First-principles data

DFT (PBEsol) run on CaGa₂C₂(110) [P2/m], d_slab = 7.7 Å finished: E_vac − EF = 3.50 eV
DFT (PBEsol) run on HfZrSnSe5S, sheet finished: EA = 5.34 eV